Simulation summary

NS4Y5 (space group I4/mmm)
functional: r2SCAN
absorption cross section per unit volume of a small sphere in water from 400 to 700 nm: 49 μm²/μm³
absorption cross section per unit volume of a small sphere in water from 700 to 1350 nm: 5.3 μm²/μm³

GeVO(PO4) (space group P-1)
functional: r2SCAN+U
energy above hull (E_hull): 45 meV per atom
crystal density: 3.90 g cm⁻³

Se4SiY5 (space group I4/m)
functional: r2SCAN
wavelength of the dip in reflectivity: 700 nm
R at the reflectance dip: 12 %

Ag5Al6Y3 (space group Immm)
functional: r2SCAN
reflectivity (450 nm): 52 %
reflectivity (550 nm): 58 %
reflectivity (633 nm): 62 %
reflectivity (650 nm): 62 %

Ag7BaPd5 (space group Imm2)
functional: r2SCAN
imaginary part of the dielectric constant due to interband transitions at 3 eV: 9.2
imaginary part of the dielectric constant due to interband transitions at 5 eV: 4.4

ordered AuIn1.5Al0.5 (space group P-4m2)
functional: r2SCAN
single-crystal elastic constant C11: 118 GPa
single-crystal elastic constant C12: 54.8 GPa
single-crystal elastic constant C13: 67.5 GPa
single-crystal elastic constant C33: 110 GPa
single-crystal elastic constant C44: 31.6 GPa
single-crystal elastic constant C66: 21.9 GPa

Br12Ce7Tc (space group R-3)
functional: r2SCAN+U
5d orbital population per Ce atom (occupied states): 1.7
centroid of the occupied Ce 5d PDOS (E_F = 0): -3.63 eV
4f orbital population per Ce atom (occupied states): 1.3
centroid of the occupied Ce 4f PDOS (E_F = 0): -1.58 eV
4d orbital population per Tc atom (occupied states): 6.2
centroid of the occupied Tc 4d PDOS (E_F = 0): -2.21 eV

AsLa3OP (space group P21/m)
functional: r2SCAN+rVV10
single-crystal elastic constant C46: 4.6 GPa